Computed values

We ran hybrid DFT (HSE06) on V_Ga near the interface of SiO2 on the polar faces of Al0.25Ga0.75N (Al0.25Ga0.75N side of interface 2, the N-face (000-1) of Al0.25Ga0.75N facing SiO2, 1.2 Å in, 4 N neighbours) (remark: one site in one model; the defect moves or rebonds away from this site; this method missed its lab check) and found that its Fermi-contact term A_iso for N-14, atom of highest spin density, q = -2 is 29.5 MHz.

When an N dangling bond back-bonded to two Si with F added, near the interface of Si3N4 with the polar faces of Al0.25Ga0.75N (d = 3.3 Å into a-Si3N4 from the metal-polar (0001) Al0.25Ga0.75N interface (#1)) is calculated with hybrid DFT (HSE06) (remark: one site in one model; the passivant doesn't stay bonded at the defect; the defect moves or rebonds away from this site; this method missed its lab check), the Fermi-contact term A_iso for N-14, atom of highest spin density, q = -1 is 22.0 MHz.

When an O vacancy plus N close to the interface between monoclinic-phase HfO2(001) and amorphous SiO2 (2.5 Å from interface 1, on the monoclinic HfO2 side) is calculated with hybrid DFT (HSE06) (remark: one site in one model; this method missed its lab check), the Fermi-contact term A_iso for N-14, atom of highest spin density, q = 0 is 16.8 MHz.